Simulation summary

Within LAK on r2SCAN geometries, an In atom (bonded to 5 O and 1 H; to 5 O without the defect; 1.94 Å from the defect) at an O vacancy holding one H (charge +1; as H on metal; the missing O was bonded to 1 In, 1 Ga and 1 Zn; nearest metals Zn at 1.8 Å, In at 2.0 Å, Ga at 2.8 Å, Zn at 3.0 Å and Zn at 3.3 Å) in low-density a-InGaZnO4 model with ρ = 5.24 g·cm⁻³ (remark: such values missed their lab check, which had only other elements; a learned potential made the glass; the structure isn't a minimum in HSE06) is found to have a C_Q (e²qQ/h) of ¹¹⁵In of -182 MHz.